Computed values

low quartz (silicon(IV) oxide), $\mathrm{Fe_{Si}}$, charge -1, spin 5/2, about C2 symmetry, nucleus: O with 2 Si at 1.60 to 1.63 Å, 4.03 Å from the atom with the most spin, mean of 2 alike by DD-PBE0 on HSE06 geometries => isotropic ¹⁷O hyperfine coupling a -0.22 MHz, axial ¹⁷O hyperfine coupling b (A∥ = a + 2b) -0.20 MHz, quadrupole coupling eQVzz/h of ¹⁷O -5.23 MHz, net spin on the atom (in its Voronoi cell) 0.002 electrons